Calculations on RaHgBr4 [I4_1/amd] with r2SCAN+rVV10 shifted to the HSE06 gap yield a photon energy at which the direct absorption coefficient reaches 1 μm⁻¹ of 3.49 eV, a calculated blueshift of the absorption onset from the bandgap of 0.03 eV, a photon energy at which the direct absorption coefficient reaches 10 μm⁻¹ of 3.83 eV, an absorption coefficient at 589 nm from direct transitions of 0.00 per μm and an ideal solar cell efficiency for a 0.5 μm thick absorber with direct absorption only of 1.3 %. Calculations on Pb6PoSe5 [C2/m] with r2SCAN+rVV10 yield a cell volume per atom of 30 Å³/atom. With DFT-r2SCAN, we obtain for LaZn2Al5 [Immm] a bare conduction-electron plasma energy Ep of 5.55 eV, a minimum Drude plasma frequency over polarization directions of 5.28 eV, a first (lowest) plasmon energy of 13.60 eV, a negative of the ratio of the real to the imaginary part of the permittivity at 633 nm of 0.26, an absorptance averaged over the solar spectrum in the opaque limit of 29 % and a visible transmittance T_vis at a film thickness of 10 nm of 13 %. With r2SCAN with spin–orbit coupling, we obtain for BiZnF5 [C2/c] a SOC-corrected r2SCAN band gap of 3.88 eV. Calculations on Mg3Pt3In2 [P6_3/mcm] with DFT-r2SCAN yield a ratio of absorption cross-section to particle volume for a small sphere suspended in water at wavelengths of 400 to 700 nm of 24 μm²/μm³ and a ratio of absorption cross-section to particle volume for a small sphere suspended in water at wavelengths of 700 to 1350 nm of 2.7 μm²/μm³. Calculations on Li2Tl2ThS4 [C2/m] with DFT-r2SCAN yield an E above hull of 34 meV/atom, a cohesive energy per atom of 4.19 eV per atom, a theoretical density of 5.92 g/cm3 and a spin-orbit-corrected formation energy per atom of -1.370 eV per atom. With r2SCAN+U, we obtain for KFe3F9 [Amm2] an electron effective mass me* along the a direction of 38 m_e and an effective mass of electrons along the crystallographic c axis of 39 m_e. Calculations on CsCoNpS3 [Cmcm] with r2SCAN+rVV10 yield a Bader volume averaged over Cs sites of 35.8 Å³, a Bader volume averaged over Co sites of 13.4 Å³, a Bader volume averaged over Np sites of 18.9 Å³ and a Bader volume averaged over S sites of 29.2 Å³. With DFT-r2SCAN, we obtain for BaLaAgO3 [P21/m] an enthalpy of formation of -2.5 eV per atom. With r2SCAN+rVV10, we obtain for Gd6CoCl10 [P-1] a maximum spin moment within an atomic sphere of 7.02 μB. Calculations on KLuO2 [R-3m] with DFT-r2SCAN yield a magnitude of e²qQ/h at the Lu site of 1477 MHz, a highest Lu NQR frequency of 317 MHz, a main component Vzz of the EFG tensor at O of -0.091 ×10²¹ V/m², an asymmetry parameter of the electric field gradient at O of 0.00, a magnitude of e²qQ/h at the O site of 0.056 MHz and a highest O NQR frequency of 0.017 MHz. Calculations on NbPt2Se3 [P2_1/m] with r2SCAN+rVV10 yield a DOS at the Fermi level of 0.39 per eV per atom.